Q: What does r²SCANh give for barium metatantalate in P$\bar{3}$1m, trigonal?
A: The high-frequency dielectric constant is 3.56, the frequency of the lowest-lying optic mode at the zone centre is 26 cm^-1 and the highest Γ-point phonon frequency including LO–TO splitting is 787 cm^-1.

Q: What does hybrid DFT (HSE06) give for cheremnykhite (O$_{14}$Pb$_{3}$TeV$_{2}$Zn$_{3}$)?
A: The high-frequency dielectric constant is 3.83, the frequency of the lowest-lying optic mode at the zone centre is -20 cm^-1 and the highest Γ-point phonon frequency including LO–TO splitting is 942 cm^-1.

Q: What does r²SCANh give for CaO$_{11}$Ta$_{4}$ in P6$_{3}$22, hexagonal?
A: The high-frequency dielectric constant is 4.47, the frequency of the lowest-lying optic mode at the zone centre is 64 cm^-1 and the highest Γ-point phonon frequency including LO–TO splitting is 922 cm^-1.

Task: estimate the r²SCANh result for LiCdBO3 in P-1.
Answer: high-frequency dielectric constant 3.01, frequency of the lowest-lying optic mode at the zone centre 74 cm^-1 and highest Γ-point phonon frequency including LO–TO splitting 1400 cm^-1

Task: estimate the HSE06, on the structure from r²SCAN+U result for CrFe$_{3}$O$_{16}$V$_{4}$ in C2, monoclinic.
Answer: high-frequency dielectric constant 4.80

Q: What does B3LYP give for AlCu$_{2}$GaS$_{2}$Se$_{2}$ in C2, monoclinic?
A: The high-frequency dielectric constant is 6.35, the frequency of the lowest-lying optic mode at the zone centre is 69 cm^-1 and the highest Γ-point phonon frequency including LO–TO splitting is 429 cm^-1.

Task: estimate the r²SCANh result for pseudowollastonite-type strontium germanate.
Answer: high-frequency dielectric constant 2.79, frequency of the lowest-lying optic mode at the zone centre 81 cm^-1 and highest Γ-point phonon frequency including LO–TO splitting 910 cm^-1

Task: estimate the DFT (r2SCAN) result for AlGaSb$_{2}$ in R3m, rhombohedral.
Answer: high-frequency dielectric constant 12.69, frequency of the lowest-lying optic mode at the zone centre 50 cm^-1, highest Γ-point phonon frequency including LO–TO splitting 329 cm^-1 and largest principal static dielectric constant 14.1